Computed values

Compound & Space group & System & Theory & Energy of formation [eV per atom] & lab value \\
\hline
CaMg5Bi3 & Amm2 & - & DFT (r2SCAN) & -0.30 & - \\
triclinic TaY2S5 & P-1, #2 & - & r2SCAN+rVV10 & -1.91 & - \\
Ag12Au3Te6SBr & R3 & - & r2SCAN+rVV10 & -0.08 & - \\
Be4P2Te & I-4m2 & - & r2SCAN+rVV10 & -0.31 & - \\
triclinic MoPdBa2Te4 & P-1, #2 & - & DFT (r2SCAN) & -1.14 & - \\
AgIr2O5 & P2/m & - & DFT (r2SCAN) & -0.76 & - \\
monoclinic Ni4Ti2P3 & Pm, #6 & - & r2SCAN+rVV10 & -0.94 & - \\
AgCuAl2Se4 & I-42m & - & hybrid DFT (HSE06) & -0.76 & - \\
RuPd3P5 & P21/c & - & r2SCAN+rVV10 & -0.50 & - \\
BaMnSc2S5 & P63/mmc & - & DFT (r2SCAN) & -1.80 & - \\
triclinic Ga2Se & P-1, #2 & - & r2SCAN+rVV10 & -0.40 & - \\
WMoS8 & Pc & - & r2SCAN+D4 & -0.56 & - \\
monoclinic Mn5Sc2 & C2, #5 & - & DFT (r2SCAN) & -0.11 & - \\
tetragonal Cu5NiMn2 & P4/mmm, #123 & - & DFT (r2SCAN) & -0.04 & - \\
triclinic ordered In0.5Ga1.5S3 & P1, #1 & - & r2SCAN+rVV10 & -0.79 & - \\
trigonal ReAg2Cl6 & P-31m, #162 & - & DFT (r2SCAN) & -0.76 & - \\
monoclinic Au2PdV2 & C2/m, #12 & - & DFT (r2SCAN) & -0.18 & - \\
Cu3MoO3 & I4/mmm & - & DFT (r2SCAN) & -1.04 & - \\
tetragonal AlReMoSi3 & P42/mnm, #136 & - & DFT (r2SCAN) & -0.45 & - \\
cubic Tc2La2O7 & Fd-3m, #227 & - & DFT (r2SCAN) & -2.68 & - \\
triclinic HfSr3O5 & P-1, #2 & - & DFT (r2SCAN) & -3.30 & - \\
orthorhombic Mn4LuSi3N & Cmcm, #63 & - & DFT (r2SCAN) & -0.58 & - \\
trigonal Ge3C3Sb2 & P3m1, #156 & - & r2SCAN+rVV10 & 0.60 & - \\
tetragonal ZrInMgN3 & P4mm, #99 & - & DFT (r2SCAN) & -0.81 & - \\
orthorhombic Ta2TiON4 & Pmma, #51 & - & r2SCANh & -1.74 & - \\
cubic CuO & Pm-3m, #221 & - & r2SCAN+U & -0.40 & CuO (C2/c): formation enthalpy = -156.06 kJ/mol (298 K) \\
orthorhombic Bi3RhCa3 & Pmn21, #31 & - & DFT (r2SCAN) & -0.79 & - \\
orthorhombic MoTa2C2 & Fddd, #70 & - & DFT (r2SCAN) & -0.47 & - \\
monoclinic ordered AgIn0.5Al0.5O2 & C2/c, #15 & - & DFT (r2SCAN) & -1.68 & - \\
cubic WSi3 & Pm-3n, #223 & - & DFT (r2SCAN) & 0.25 & - \\
triclinic MgGe2O5 & P-1, #2 & spin-unpolarized & r2SCAN+U & -2.21 & - \\
orthorhombic RuVAs & Pnma, #62 & - & DFT (r2SCAN) & -0.45 & - \\